When the carbon-carbon pair (CO–CO) in alpha-quartz SiO<sub>2</sub> [P3<sub>2</sub>21] (charge +1, spin 1/2, about C1 symmetry, nucleus: O with 2 Si at 1.59 to 1.62 Å, 3.78 Å from the atom with the most spin) is calculated with r2SCAN on HSE06 geometries (remark: this charge is never the stable one), the ¹⁷O quadrupole coupling constant is -5.10 MHz and the Voronoi spin population of the atom is 0.013 electrons.